{"formula": "P21/c Pt5Se4(001) on Pnma SrSnO3(001)", "xc": "r2SCAN+rVV10 with HSE06 band edges", "remark": "this method failed a lab check: a barrier's change between two metals on one substrate", "electron barrier height [eV]": 0.68, "hole barrier height [eV]": 2.89}
{"formula": "AuCu3 on boron phosphide (110)", "xc": "r2SCAN with HSE06 band edges", "remark": "this method failed its lab check", "electron barrier height [eV]": 1.22, "hole barrier height [eV]": 0.73}
{"formula": "YGa6 on AlGaAs2(001)", "xc": "r2SCAN with HSE06 band edges", "remark": "this method failed its lab check", "electron barrier height [eV]": 0.57, "hole barrier height [eV]": 1.17}
{"formula": "tantalum nitride on InAlAs2(110)", "xc": "r2SCAN with HSE06 band edges", "remark": "this method failed a lab check: a barrier's change between two contacts on one III–V crystal; this method failed a lab check: a barrier's change between two nitrides or other such compounds on Si or Ge", "electron barrier height [eV]": 0.81, "hole barrier height [eV]": 0.55}
{"formula": "cubic YMg(100) on top of cubic iridium triphosphide (100)", "xc": "r2SCAN+rVV10 with HSE06 band edges", "remark": "this method failed a lab check: a barrier's change between two metals on one substrate", "electron barrier height [eV]": 1.17, "hole barrier height [eV]": -0.47}
{"formula": "cubic ytterbium(110) on top of cubic lanthanum hafnate (110)", "xc": "r2SCAN+rVV10 with HSE06 band edges", "remark": "this method failed a lab check: a barrier's change between two metals on one substrate", "electron barrier height [eV]": 1.31, "hole barrier height [eV]": 4.59}
{"formula": "Fd-3m PrMg2(100) on F-43m ZnSe(100)", "xc": "r2SCAN+rVV10 with HSE06 band edges", "remark": "this method failed a lab check: a barrier's change between two metals on one substrate; 4f levels left out", "electron barrier height [eV]": 0.66, "hole barrier height [eV]": 1.68}
{"formula": "gold(001)/lanthanum oxide (0001) (A-type sesquioxide structure) stack", "xc": "r2SCAN+rVV10 with HSE06 band edges", "electron barrier height [eV]": 3.13}